Computed values

Compound; Space group; Functional; Remark; ΔH_mix relative to Ga₂S₃ (I41md) and Ga₂Te₃ (I41md) [meV atom⁻¹]
Ga₂Te₂S; Cc; WC; doubtful: it includes the strain energy of another functional's geometry; -23.27